Computed values

Compound  Symmetry  Case  Theory  Configurational energy relative to the ordered P3m1 structure containing 12% unlike pairs [meV per atom]
CrMoN2  P63/mmc  P-3m1 order with 25% unlike pairs  MACE-MPA-0 (machine-learned potential)  5.331